- Y2ScAg3S6 (space group P31m): WC (remark: doubtful) average electron effective mass 1.06 mₑ